First-principles data

Compound, Symmetry, Case, Theory, Result, lab value
hexagonal MoCrRh₆, "P6̄m2, no. 187", -, r2SCAN, D_calc 11.53 g/cm^3; E_compound − E_competing phases 13 meV atom⁻¹; cohesive energy of the solid 5.41 eV atom⁻¹; Fermi-level density of states 0.86 per eV per atom, -
rhombohedral NaCa₃Mn₄Te₈, "R3̄m, no. 166", -, r2SCAN, magnetic moment 1.19 μ_B/atom, -
monoclinic MnIr₃Sn₂, "C2/m, no. 12", -, r2SCAN, D_calc 14.75 g/cm^3; E_compound − E_competing phases 165 meV atom⁻¹; cohesive energy of the solid 5.35 eV atom⁻¹; Fermi-level density of states 0.45 per eV per atom, -
Ag4TiTe4, Ama2, -, r2SCAN+rVV10, magnetic moment 0.00 μ_B/atom, -
GdIBr, R3m, -, r2SCAN, D_calc 5.76 g/cm^3; E_compound − E_competing phases 12 meV atom⁻¹; cohesive energy of the solid 3.94 eV atom⁻¹, -
Hf2Ni9Ge, P4/mmm, -, r2SCAN, D_calc 10.99 g/cm^3; E_compound − E_competing phases 19 meV atom⁻¹; cohesive energy of the solid 5.27 eV atom⁻¹; Fermi-level density of states 0.15 per eV per atom, -
TiF4, P-421m, -, r2SCAN+U+rVV10, D_calc 3.37 g/cm^3, TiF4 (Pnma): density = 2.79 g/cm³
monoclinic ordered Cs₁.₅Rb₀.₅PbSn₀.₅Si₀.₅, "Cc, no. 9", start: r²SCAN, G₀W₀@r2SCAN, smallest direct energy gap from single-shot GW with r²SCAN orbitals and eigenvalues 1.72 eV; offset of the smallest direct gap above the band gap in G0W0 starting from r2SCAN 0.10 eV, -